DFT results

crystal & symmetry & system & method & remark & result \\
\hline
the reaction Mo(C6H6)2(g) + 8 O3(g) → Mo(s) + 12 CO2(g) + 6 H2(g) & - & - & RPBE//rev-vdW-DF2 & this method missed its lab check, putting depositions too far uphill & electronic contribution to the reaction energy -60.10 eV; Δ_rG at 200 °C, p_i = 1 bar for every gas -66.29 eV; Δ_rG at 300 °C, p_i = 1 bar for every gas -67.45 eV; Δ_rG at 400 °C, p_i = 1 bar for every gas -68.61 eV \\
amorphous Ga-Zn oxide (Ga:Zn = 2:1) & - & O atom (bonded to 2 Ga and 1 Zn; 3.63 Å from the defect) at interstitial H (charge -1; as a hydroxyl; nearest metals Ga at 2.3 Å, Zn at 2.5 Å, Ga at 2.7 Å, Zn at 2.8 Å and Ga at 2.9 Å) & LAK on r²SCAN geometries & such values missed their lab check; a learned potential made the glass; metals trap two of the electrons & C_Q (e²qQ/h) of ¹⁷O 3.52 MHz \\
adsorbate-free Ir(111) & - & band of the antisymmetric N-C stretch of CH3 bonded to N (mixed with the rock of CH3 bonded to N; the 3rd highest in wavenumber of 3 such; 3 modes per cell) at the reacting site after the step Ti(NMe2)4 → Ti(NMe2)3* + NMe2*, in-plane cell area of 1.0 nm² & DFT (PBEsol) & the product may have lower forms & average length of the stretching bonds 1.460 angstrom \\
WSi2 & I4/mmm & Sc_Si center & RPBE on r²SCAN geometries & not checked against measurements; may not be converged with the cell's size & Sc impurity formation energy, referenced to bulk Sc and bulk Si 1.24 eV \\
H-covered 3C-SiC(001) 2×1 surface & - & reaction CH4(g) + H* → CH3* + H2(g) (exchange with a surface group; the two bonds swap partners) at a surface Si atom, A = 1.52 nm² per surface cell & r²SCAN+rVV10 & - & d(C-Si) of the new bond, product 1.88 angstrom \\
amorphous Ga-Zn oxide (Ga:Zn = 1:1) & - & Zn atom (bonded to 5 O; to 4 O without the defect; 3.85 Å from the defect) at interstitial H (charge -1; as a hydroxyl; nearest metals Ga at 2.4 Å, Ga at 2.6 Å, Zn at 2.7 Å, Ga at 2.8 Å and Ga at 2.8 Å) & LAK on r²SCAN geometries & such values missed their lab check; a learned potential made the glass; metals trap two of the electrons & ⁶⁷Zn quadrupolar coupling constant C_Q 28.8 MHz \\
zinc-blende GaP & - & H_i center, spin-polarized, total moment 1 μB at charge state 0 and 0 μB at charge state -1, not the lowest-energy structure but a metastable one at charge state 0 & HISS & one charge is never the lowest (negative U); such values missed their lab check & ΔE_rel at q = 0, initial geometry q = -1 0.66 eV; S_HR in charge state 0, from the geometry of charge state -1 34; effective vibrational quantum ħΩ at charge 0 along the generalized coordinate Q between charge states 0 and -1 19 meV; ΔE_rel at q = -1, initial geometry q = 0 0.49 eV; S_HR in charge state -1, from the geometry of charge state 0 21; effective vibrational quantum ħΩ at charge -1 along the generalized coordinate Q between charge states 0 and -1 22 meV \\
gas-phase ligand exchange Sc(Me-amd)Cp2 + Si2H6 → ScHCp2 + CH3NC(CH3)N(CH3)SiH2SiH3 & - & Me-amd: N,N'-dimethylacetamidinate & ωB97X-D3(BJ) & - & first reactant's reacting Sc–N bond length 2.18 angstrom; Sc–N Mayer bond order in the first reactant (reacting bond) 1.16; q(Sc) (Hirshfeld, reactant 1) 0.42 e; length of the reacting Si–H bond in the second reactant 1.49 angstrom; Mayer bond order of the reacting Si-H bond in the second reactant 0.95; Si Hirshfeld charge (reaction site, second reactant) 0.2 e \\
reaction Rh(Cp)* + H* → Rh* + CpH* on Rh(100) & - & - & RPBE//rev-vdW-DF2 & only an estimate, as no saddle converged & transition-state energy relative to the separately adsorbed reactants 2.15 eV \\
HfO2/SiO2/(001) Si heterostructure & - & O atom (bonded to 4 Hf at 2.10 to 2.50 Å; 5.2 Å from the defect's centre; 3.1 Å into the amorphous HfO2 from the SiO2/HfO2 interface nearest the channel's upper face) at an O vacancy (charge 0; 4.5 Å into the amorphous HfO2 from the SiO2/HfO2 interface nearest the channel's upper face) in a stack & HSE06 hybrid DFT & one small model of the interface & O IAO charge (ground state) -0.81 e \\
GaAs(100)-(2×2) with As–As dimers on top, one H per dimer & - & etch step *Ga + *AsH + HCl(g) + H2O(g) → *Ga-Cl + *AsH-H + H2O(g) (HCl splitting its H-Cl bond over Ga and AsH, with H2O as the proton's relay), surface area of 1.28 nm² per cell & r²SCAN+rVV10 & - & bond length of the newly formed Ga–Cl bond in the product state 2.44 angstrom; bond length of the newly formed As–H bond in the product state 1.52 angstrom \\
bare Pt(111) & - & surface Pt atom (bonded to 9 Pt, and to C and Ni of the adsorbate; 0.2 Å above the adsorbate-free surface's top heavy atom; one of 2 alike) beside the adsorbed product of the step Ni(CO)4 → Ni(CO)3* + CO*, coverage 0.94 per nm² & RPBE ΔSCF on r²SCAN+rVV10 geometries & its lab check passed, but had no case like this; the program warned about the relaxation's electronic state; the product may have lower forms & Pt 4f7/2 core-level binding energy relative to E_F (calibrated against one experimental peak) 71.81 eV; Pt 4f7/2 chemical shift referenced to the substrate's own Pt 4f7/2 line 0.75 eV \\
ceria (CeO2) & Fm-3m & vanadium on the Ce site & HSE06 hybrid DFT & a further charge may be stable; this method missed its lab check & most positive stable charge state 2 e; lowest value of q among the stable charge states -1 e \\
Q³ α-cristobalite SiO2(101) surface (4.9 SiOH nm⁻²) & - & band of the symmetric C-H stretch of CH3 bonded to C (2 modes per cell) at the reacting site after the step O-SiMe3* + AlMe2(OiPr) → O-AlMe(OiPr)* + SiMe4 (earlier: SiMe3(NMe2) binds at O-H and loses NMe2 as HNMe2), in-plane cell area of 1.6 nm² & DFT (PBEsol) & not checked against measurements; the product may have lower forms; rough, from few k-points & integrated IR absorption intensity per cell, summed over both in-plane polarisations 22 km/mol \\
strained H:Si(001)-2×1 (ε_∥ = −3.0%) & - & neutral Bi atom on Si's site, in-plane supercell area of 2.22 nm² & HSE06-D3(BJ)//r²SCAN+rVV10 & its electronic state is in doubt; its k-points omit Γ, so the gap may be too wide & calculated slab gap (with surface states) for Bi in the second atomic layer 0.38 eV; highest occupied level of the slab with Bi in the second atomic layer, relative to vacuum -3.92 eV; LUMO of the slab with Bi in the second atomic layer vs. vacuum -3.55 eV \\
Nb4N3 & I4/mmm & Ni_i migration & optB86b-vdW on r²SCAN geometries & not checked against measurements; a lower path may be missing & barrier to migration parallel to the (001) plane 3.63 eV; upper bound on the barrier to 3D long-range migration, E_m 4.54 eV; solution energy at the highest saddle point, relative to bulk Ni 5.48 eV \\